Calculated properties

1. (Mg, Hf) co-doped layered hexagonal GaN with 8.33% Mg and 8.33% Hf on the cation sites, layers held flat, clamped to the wurtzite phase's (0001) plane at +2% biaxial strain, one quasi-random Ga40Mg4Hf4N48 cell: HSE06 on r²SCAN+rVV10 geometries (remark: not checked against measurements) top of the valence band relative to that in the wurtzite film after aligning at the anion sites 0.50 eV, conduction-band minimum (CBM) position vs. that of the WZ film, with energies lined up at the anions 0.29 eV
2. layered hexagonal (held flat) AlN with Ca on 16.7% of the cation sites and Si on 16.7% of the cation sites, clamped to the wurtzite phase's (0001) plane at 0% biaxial strain, one quasi-random Al32Ca8Si8N48 cell: HSE06 on r²SCAN+rVV10 geometries (remark: not checked against measurements) top of the valence band relative to that in the wurtzite film after aligning at the anion sites 0.17 eV, conduction-band minimum (CBM) position vs. that of the WZ film, with energies lined up at the anions 0.23 eV